Computed values

Compound  Space group  Functional  Remark  Energy of mixing from BeHg3S4 and MgHg3S4 in the P-43m structure [meV/atom]
MgBeHg6S8  F-43m  revTPSS  doubtful: it includes the strain energy of another functional's geometry  15.82